Calculated properties

1. amorphous Si–Se–S (25 at.% Si, 61 at.% Se and 14 at.% S): r²SCAN with HSE06's shift (remark: a learned potential made the glass; this method failed a lab check: Tauc gap, between like materials) calculated Tauc gap 2.17 eV